Calculated properties

TiHfMg2N4 (P2/m), +1% uniaxial strain along [001] by DFT-r2SCAN -> E(ε) − E(0) 1.385 meV atom⁻¹, uniaxial stress (+ tensile, − compressive) 4.405 GPa
ZnMgO2 (P-4m2), +1% uniaxial strain along [001] by rigid-ion Morse (force field) -> V/N 11.9 Å³ per atom
Zn2Li2Ca3P4 (P-3m1) by DFT-r2SCAN -> V/N 19.1 Å³ per atom
AlGaIn2Sb3As (P1) by PBEsol+D3 (remark: doubtful: the gap is so narrow that the bands may be crossed or inverted) -> calculated E_gap 0.06 eV